Simulation summary

Within r²SCAN, a Zn atom (bonded to 4 O; 3.50 Å from the defect) at an O vacancy (charge 0; the missing O was bonded to 1 In and 2 Zn; nearest metals In at 1.2 Å, Zn at 1.8 Å, Zn at 1.8 Å, In at 3.4 Å and Zn at 3.5 Å) in amorphous In-Zn-O with In:Zn = 1:1 (remark: not checked against measurements; a learned potential made the glass; with the core hole its sign may differ) is found to have a Zn 1s XPS binding energy shift (initial-state approximation) referenced to the mean of all Zn sites in the defect-free film of -0.13 eV and an initial-state Zn 1s core-level binding energy shift relative to the same atom in the defect-free structure of -0.31 eV.